Q: What does r2SCAN+rVV10 with HSE06 band edges give for P3̄m1 CaMg₂Bi₂(0001) on R3̄c Al₂O₃(0001)?
A: The ΔEv (film relative to the substrate) is 5.28 eV and the ΔEc (film relative to the substrate) is -2.34 eV.

Q: What does r2SCAN+rVV10 with HSE06 band edges give for P42/mnm MgF2(110) on P63/mmc BN(0001)?
A: The ΔEv (film relative to the substrate) is -4.90 eV and the ΔEc (film relative to the substrate) is -0.788 eV.

Q: What does r2SCAN+rVV10 with HSE06 band edges give for F4̄3m ZnSe(110) on R3̄m KNdS₂(101̄4) (remark: 4f levels left out)?
A: The ΔEv (film relative to the substrate) is 0.607 eV and the ΔEc (film relative to the substrate) is -0.124 eV.

Task: estimate the r2SCAN+rVV10 with HSE06 band edges result for Pnma LaAsTe(101) on Fm3̄m NaBr(100).
Answer: ΔEv (film relative to the substrate) 3.16 eV and ΔEc (film relative to the substrate) -1.72 eV

Q: What does r2SCAN+rVV10 with HSE06 band edges give for Pnma BaCO₃(101) on P6₃mc GaN(112̄0), lattice match 2?
A: The ΔEv (film relative to the substrate) is -1.64 eV and the ΔEc (film relative to the substrate) is 1.43 eV.

Task: estimate the r2SCAN+rVV10 with HSE06 band edges result for R3̄m Ba₂NF(101̄4) on Fd3̄m Si(110), lattice match 3.
Answer: ΔEv (film relative to the substrate) -0.500 eV and ΔEc (film relative to the substrate) 0.223 eV

Task: estimate the r2SCAN+rVV10 with HSE06 band edges result for P4/nmm SrTiN₂(001) on P6₃/mmc MoSe₂(0001).
Answer: ΔEv (film relative to the substrate) 0.549 eV and ΔEc (film relative to the substrate) 1.06 eV

Task: estimate the r2SCAN+rVV10 with HSE06 band edges result for R3̄m CdCN₂(112̄0) on Pnma GeSe(100).
Answer: ΔEv (film relative to the substrate) -0.518 eV and ΔEc (film relative to the substrate) 1.75 eV